Calculated properties

With r²SCAN, we obtain for Fr2SnN6H12 (P-3, No. 147) a valence-band separation Ev1 − Ev2 of 0.00 eV. With r2SCAN+rVV10, we obtain for ZrBi3Ag3Se8 (R-3m, No. 166) a valence-band separation Ev1 − Ev2 of 0.31 eV. With r2SCAN+rVV10, we obtain for C10H8F3LiN4O (P-1) a valence-band separation Ev1 − Ev2 of 0.00 eV. Calculations on TbTmGeCl2 (P3m1) with r2SCAN+rVV10 yield a valence-band separation Ev1 − Ev2 of 0.00 eV.